{"formula": "β-Nb2C", "sg": "P-31m", "case": "Lu substituting for Nb, 1 in 18", "xc": "r2SCAN", "lattice constant a [Å]": 5.453, "lattice constant c [Å]": 4.982, "mean distance from the doped site to its 3 nearest neighbours [Å]": 2.313, "change in volume per atom [%]": 1.540}
{"formula": "Cl1 Cs1 F2", "sg": "R-3m, rhombohedral", "case": "S_Cl center, 1 of 8 replaced", "xc": "HSE06", "remark": "doubtful: it relaxed to a cell whose proportions differ from the given one's by over 8%", "calculated widest gap near the Fermi level [eV]": 2.938, "calculated gap between filled and empty levels [eV]": 0.000, "net spin moment of the cell [μB]": 1, "largest spin moment on one atom [μB]": 0.402}